- HoS (100)/cubic HfO<sub>2</sub> (110) contact: r²SCAN+rVV10 with HSE06 band edges (remark: this method failed a lab check: a barrier's change between two metals on one substrate; 4f levels left out) n-type barrier height 0.55 eV, p-type barrier height 4.88 eV
- GaAs<sub>1−x</sub>P<sub>x</sub> (x = 0.125)/In<sub>x</sub>Ga<sub>1−x</sub>P (x = 0.625) heterostructure grown on GaAs(001): HSE06+SOC ΔE<sub>c</sub> (In<sub>0.625</sub>Ga<sub>0.375</sub>P relative to GaAs<sub>0.875</sub>P<sub>0.125</sub>) -0.026 eV, ΔE<sub>v</sub> (GaAs<sub>0.875</sub>P<sub>0.125</sub> relative to In<sub>0.625</sub>Ga<sub>0.375</sub>P) 0.370 eV, computed band gap of GaAs<sub>0.875</sub>P<sub>0.125</sub> 1.401 eV, computed band gap of In<sub>0.625</sub>Ga<sub>0.375</sub>P 1.745 eV